{"formula": "KSrVO4", "sg": "P212121", "xc": "PBE+U", "calculated E_CBM − E_VBM over the mesh k-points only (may exceed the true Eg, taken as 0 if below 0.1 eV) [eV]": 3.86}
{"formula": "Ni₂Au₂In₃Sn₃", "sg": "P3m1", "xc": "DFT-PBEsol", "DOS within ~0.2 eV of EF [states/eV per atom]": 0.330}